Compound; Symmetry; System; Functional; Remark; Average DOS within approximately ±0.4 eV of the Fermi level [states/eV per atom]
La5In2As; I4/mcm; neutral As-on-In antisite, 32-atom cell; DFT (LDA); -; 0.997
Ba2Pt5Si; I4mm; Pb substituting for Si, 1 in 4; r2SCAN+rVV10; -; 0.340
LaPt2Zn2; I4/mmm; Au substituting for Zn, 1 in 10; DFT (r2SCAN); -; 0.426
MgAu6Zn5; C2/m; neutral V(Zn) (site 1 of 3), 24-atom cell; DFT (r2SCAN); doubtful; 0.235
WSTe; F-43m; -; hybrid DFT (HSE06); doubtful: the cell's symmetry or starting geometry may have kept it from a lower structure; 0.545
SnGe4; Imma; Sb(Sn), 1 in 6; DFT (LDA); -; 0.189
WRuB4; P-6m2; Hf(W), 1 in 4; hybrid DFT (HSE06); -; 0.236
Nb2Ru3Ni3Al4; P1; neutral Ni(Ru) (site 2 of 3), 36-atom cell; optB86b-vdW; -; 0.597
Ca2NbPt3Ge4; P-4m2; neutral V(Ge) (site 1 of 3), 30-atom cell; optB88-vdW; -; 0.489
Laves phase Mg2Cu3Si; -; -; HSE03; -; 0.194
La3Au2Ag3; P31m; -; DFT (r2SCAN); -; 0.729
Y4NiPd15P8; C2; -; DFT (PBEsol); -; 0.422
SrMgAl3; I-4m2; neutral Al(i), 45-atom cell; optB88-vdW; -; 0.302
NbMo3S4Se4; Cm; -; DFT (r2SCAN); -; 0.295
La2SbTe3; P4/nmm; neutral V(Te) (site 3 of 3), 24-atom cell; DFT (PBEsol); doubtful; 0.284
Pt3Au2; P-3m1; -; DFT (PBEsol); -; 0.958